formula  space group  case  theory  result
Hf2NiCu3AlGa  No. 156  under 2.5 GPa  DFT-r2SCAN  near-Fermi-level density of states (DOS, window half-width ≈ 0.4 eV) 0.391 states/eV per atom
Nb3SnS5Se3  No. 156  under 1 GPa  TASK  near-Fermi-level density of states (DOS, window half-width ≈ 0.4 eV) 0.458 states/eV per atom
ZrSn3S7Te  No. 156  uniaxially strained by -1.6% along [1-100]  vdW-DF2  near-Fermi-level density of states (DOS, window half-width ≈ 0.4 eV) 0.193 states/eV per atom
Zr5Al4  No. 193  -  MVS  near-Fermi-level density of states (DOS, window half-width ≈ 0.4 eV) 0.716 states/eV per atom
Cu12Sn3Sb  No. 42  in the Ag12Sn3Sb lattice  DFT-PBEsol  near-Fermi-level density of states (DOS, window half-width ≈ 0.4 eV) 0.314 states/eV per atom
Ag4Co3IrTe8  No. 166  under biaxial strain of -3% in the (0001) plane  DFT-r2SCAN  near-Fermi-level density of states (DOS, window half-width ≈ 0.4 eV) 0.383 states/eV per atom; energy difference ΔE with respect to the unstrained lattice 16.57 meV atom⁻¹; direction-averaged in-plane stress σip (positive for tension) -3.389 GPa
TiVO4  No. 47  -  MS0  near-Fermi-level density of states (DOS, window half-width ≈ 0.4 eV) 0.107 states/eV per atom; electron spin polarization in an energy window around EF 98.90 %; highest spin magnetic moment among all atomic sites 1.075 μB
PbRuO3  No. 62  under 2 GPa  DFT-PBEsol  near-Fermi-level density of states (DOS, window half-width ≈ 0.4 eV) 0.676 states/eV per atom; electron spin polarization in an energy window around EF -12.78 %; highest spin magnetic moment among all atomic sites 0.523 μB